Computed values

LDA predicts that the polar Pca2₁ phase of Hf0.5Zr0.5O2 with 6.25 cat.% Y and 3.12 cat.% W (stress-free, one Zr15Hf14Y2WO64 SQS, monodomain, 1 = long axis, 3 = polarization direction with fluorite as the nonpolar reference) (remark: not checked against measurements) has a piezoelectric coefficient d33 of -3.1 pm/V, a piezoelectric coefficient d31 of -1.4 pm/V, a piezoelectric coefficient d32 of -2.3 pm/V, a piezoelectric coefficient d15 of -1.8 pm/V, a piezoelectric coefficient d24 of 8.5 pm/V and an effective piezoelectric coefficient d33,f of a clamped film along c of -4.41 pm/V.
r2SCAN+rVV10 gives the polar Pca2₁ phase of Hf0.5Zr0.5O2 with 3.12 cat.% Ca and 6.25 cat.% Ta (stress-free, one Zr15Hf14Ta2CaO64 SQS, monodomain, 1 = long axis, 3 = polarization direction with fluorite as the nonpolar reference) (remark: not checked against measurements) a piezoelectric coefficient d33 of -2.3 pm/V, a piezoelectric coefficient d31 of -2.8 pm/V, a piezoelectric coefficient d32 of -2.4 pm/V, a piezoelectric coefficient d15 of -2.4 pm/V, a piezoelectric coefficient d24 of 8.0 pm/V and an effective piezoelectric coefficient d33,f of a clamped film along c of -3.88 pm/V.
r²SCAN predicts that polar orthorhombic Hf0.75Zr0.25O2 (space group 29) with cation-site Ga at 12.5% and compensating O vacancies on 3.12% of the O sublattice (stress-free, one Hf21Zr7Ga4O62 SQS, monodomain, 1 = long axis, 3 = polarization direction with fluorite as the nonpolar reference) (remark: not checked against measurements; the polar phase is strongly distorted) has a piezoelectric coefficient d33 of -1.9 pm/V, a piezoelectric coefficient d31 of -4.4 pm/V, a piezoelectric coefficient d32 of -1.8 pm/V, a piezoelectric coefficient d15 of -3.7 pm/V, a piezoelectric coefficient d24 of 7.8 pm/V and an effective piezoelectric coefficient d33,f of a clamped film along c of -3.52 pm/V.
r2SCAN+rVV10 predicts that polar orthorhombic ZrO2 whose cation sites are 3.12% La and 3.12% Sc, with 1.56% of the O sites vacant to compensate (stress-free, one Zr30LaScO63 SQS, monodomain, 1 = long axis, 3 = polarization direction with fluorite as the nonpolar reference) (remark: not checked against measurements) has a piezoelectric coefficient d33 of -2.7 pm/V, a piezoelectric coefficient d31 of -1.9 pm/V, a piezoelectric coefficient d32 of -4.0 pm/V, a piezoelectric coefficient d15 of -3.0 pm/V, a piezoelectric coefficient d24 of 7.7 pm/V and an effective piezoelectric coefficient d33,f of a clamped film along c of -4.60 pm/V.
HSE06 gives the polar Pca2₁ phase of HfO2 with 6.25 cat.% Al and 3.12 cat.% Mo (stress-free, one Hf29Al2MoO64 SQS, monodomain, 1 = long axis, 3 = polarization direction with fluorite as the nonpolar reference) (remark: not checked against measurements; uncertain, as one strain is very soft) a piezoelectric coefficient d33 of -3.1 pm/V, a piezoelectric coefficient d31 of -12.0 pm/V, a piezoelectric coefficient d32 of -0.6 pm/V, a piezoelectric coefficient d15 of -13.8 pm/V and a piezoelectric coefficient d24 of 5.7 pm/V.
PBEsol predicts that ferroelectric orthorhombic Hf0.5Zr0.5O2 (space group Pca21) with 1.56% of the anion sites occupied by S (stress-free, one Hf16Zr16O63S SQS, monodomain, 1 = long axis, 3 = polarization direction with fluorite as the nonpolar reference) (remark: not checked against measurements) has a piezoelectric coefficient d33 of -2.6 pm/V, a piezoelectric coefficient d31 of -2.3 pm/V, a piezoelectric coefficient d32 of -2.5 pm/V, a piezoelectric coefficient d15 of -2.8 pm/V, a piezoelectric coefficient d24 of 9.1 pm/V and an effective piezoelectric coefficient d33,f of a clamped film along c of -4.14 pm/V.
LDA gives wurtzite-structure GaN containing 8.33 at.% lithium and 16.7 at.% zirconium relative to total cations (zero stress, one Ga36Zr8Li4N48 special quasirandom structure (SQS), single-domain) (remark: the same calculation in r2SCAN+rVV10 missed its lab check) a piezoelectric coefficient d33 of 11.8 pm/V, a piezoelectric coefficient d31 of -4.2 pm/V, a piezoelectric coefficient d15 of -4.6 pm/V and an effective piezoelectric coefficient d33,f of a clamped film along c of 8.01 pm/V.
PBEsol gives polar orthorhombic Hf0.75Zr0.25O2 (space group 29) with a cation-site Ti fraction of 3.12% (stress-free, one Hf23Zr8TiO64 SQS, monodomain, 1 = long axis, 3 = polarization direction with fluorite as the nonpolar reference) (remark: not checked against measurements) a piezoelectric coefficient d33 of -2.1 pm/V, a piezoelectric coefficient d31 of -3.5 pm/V, a piezoelectric coefficient d32 of -2.2 pm/V, a piezoelectric coefficient d15 of -3.7 pm/V, a piezoelectric coefficient d24 of 8.3 pm/V and an effective piezoelectric coefficient d33,f of a clamped film along c of -3.90 pm/V.